First-principles data

- MgAg2GeS4 in No. 121: r²SCANh calculated smallest direct gap 1.996 eV